First-principles data

| Formula | Symmetry | Case | Method | Remark | Isotropic ¹⁴N hyperfine coupling a [MHz] | Axial ¹⁴N hyperfine coupling b (A∥ = a + 2b) [MHz] |
|---|---|---|---|---|---|---|
| β-silicon nitride | P63/m, No. 176 | chromium dopant on a silicon site (CrSi), charge -2, spin 2, about Cs symmetry, nucleus: N with 2 Si at 1.65 to 1.66 Å and 1 Cr at 1.94 Å, 1.94 Å from the atom with the most spin | r2SCAN on HSE06 geometries | in a test radical the isotropic part was over 25% off the all-electron value | -2.85 | 0.20 |